Computed values

| crystal | space group | system | theory | remark | log10 of the permeability in atoms/(m s) (100 °C) | log10 of the permeability in atoms/(m s) (400 °C) | log10 of the permeability in atoms/(m s) (800 °C) |
|---|---|---|---|---|---|---|---|
| Ti2AlC | P63/mmc | N migration by the interstitial mechanism, in the fastest direction, within the (001) plane, under 1 bar each of NH3 and H2, as if the solution stayed dilute and no compound formed | PBEsol + harmonic transition-state theory on rescaled r²SCAN geometries and vibrations | not checked against measurements; reaching this path from the most stable site may cost more; beyond the dilute limit, so only a formal value | 13.5 | 18.1 | 20.5 |